{"formula": "ordered Ga1.5Al1.5BP4", "sg": "#160", "case": "Ga-site Si (SiGa) (site 2 of 3), 16.7% Si substitution", "xc": "TM", "remark": "doubtful", "total magnetic moment per cell [Bohr magnetons]": 0.227, "largest local spin magnetic moment μ_spin [Bohr magnetons]": 0.012}
{"formula": "Si2N2O", "sg": "Cmc21", "case": "V substituting for Si, 1 in 16", "xc": "EV93", "total magnetic moment per cell [Bohr magnetons]": 1.001, "largest local spin magnetic moment μ_spin [Bohr magnetons]": 0.952}